First-principles data

HfTi3O8 (space group C2/m), +2.4% shear strain between [001] and [010] | GLLB-SC (remark: doubtful) | electron effective mass: 1.23 m₀
Li2BiGaO4 (space group P-3m1) | mBJ | electron effective mass: 0.43 m₀
MgZn3O4 (space group Pmm2), +1.5% biaxial strain in the (001) plane | GGA-PBE | electron effective mass: 0.20 m₀
TiO2 (titanium dioxide) (space group Fd-3m), (001) biaxial strain, ε = -2.4% | GFN1-xTB (tight binding) | electron effective mass: 1.75 m₀ [expt.: unstrained TiO2 (anatase, I41/amd): electron mass 1 m_e (single crystal)]
YGaN2 (space group P3m1) | GGA-PBE | electron effective mass: 0.16 m₀
MgZn5O6 (space group Cm), -1.2% strain applied along the [100] axis | GGA-PBE | electron effective mass: 0.19 m₀
Ga2AlPAs2 (space group I-4m2), (100) biaxial strain, ε = -3.6% | r2SCAN+D3(BJ) | electron effective mass: 0.34 m₀
Ga3Al5As8 (space group P3m1), (11-20) biaxial strain, ε = +2.4% | LDA | electron effective mass: 0.07 m₀
β-lithium aluminum hydride, +2% strain applied along the [001] axis | GGA-PBEsol | electron effective mass: 0.49 m₀
PbSe (space group P63/mmc) | LDA | electron effective mass: 0.19 m₀ [expt.: PbSe (NaCl type, Fm-3m): electron mass 0.3 m_e (300 K, density-of-states)]
LaGd3S6 (space group P3m1) | r2SCAN+rVV10 | electron effective mass: 0.56 m₀
xenotime-type scandium phosphate, (001) biaxial strain, ε = -1% | rSCAN (remark: doubtful) | electron effective mass: 2.36 m₀
Mg2Ge2N3Cl3 (space group R3), (10-10) biaxial strain, ε = +2.4% | GGA-PBEsol | electron effective mass: 0.36 m₀
LuNbO4 (lutetium niobate) (space group P2_1) | PBEsol+U | electron effective mass: 1.74 m₀
Zn3Pb5O8 (space group P4mm) | r2SCAN+rVV10 | electron effective mass: 0.41 m₀
21R-silicon carbide (space group R3m), (0001) biaxial strain, ε = +1% | GGA-PBEsol | electron effective mass: 0.43 m₀ [expt.: unstrained SiC (phase not stated): electron mass 0.6 m_e]
LiNbO3 (lithium niobate) (space group C2/m), +1.6% strain applied along the [100] axis | GGA-PBE (remark: doubtful) | electron effective mass: 2.42 m₀
InGaN2 (space group P3m1), (11-20) biaxial strain, ε = -3% | r²SCAN | electron effective mass: 0.10 m₀
LaTaO4 (lanthanum tantalate) (space group P2_1/c) | MS2 (remark: doubtful) | electron effective mass: 0.64 m₀
Hf3SiO8 (space group Immm) | revPBE | electron effective mass: 0.72 m₀
HgZnS2 (space group P3m1), pressure: 1 GPa | GGA-PBEsol | electron effective mass: 0.07 m₀
WMo3O8 (space group P-6m2), +2% uniaxial strain along [1-100] | r2SCAN+rVV10 | electron effective mass: 0.64 m₀
SrLaGaO4 (strontium lanthanum gallate) (space group I4mm), +1% strain applied along the [110] axis | LDA | electron effective mass: 0.66 m₀
HfSnSi2O8 (space group Pm), (001) biaxial strain, ε = +1% | r²SCAN | electron effective mass: 0.49 m₀
W4SSe7 (space group Pm) | PBE+D3(BJ) (remark: doubtful) | electron effective mass: 0.47 m₀
GeSiO4 (space group P2_1), (001) biaxial strain, ε = -0.8% | GGA-PBEsol | electron effective mass: 0.56 m₀
Mg4ZrSiO8 (space group C2/m) | GGA-PBE | electron effective mass: 0.47 m₀
GeTiO3, sheet | LDA | electron effective mass: 2.40 m₀
La4Y2O9 (space group C2/m) | r²SCAN | electron effective mass: 1.27 m₀
InGa5Te6, sheet | LDA | electron effective mass: 0.29 m₀
La3Y3TaNbO14 (space group P1), (001) biaxial strain, ε = +0.8% | SCAN (remark: doubtful) | electron effective mass: 1.66 m₀
CaSrPt2O6 (space group P-6m2) | mBJ | electron effective mass: 1.28 m₀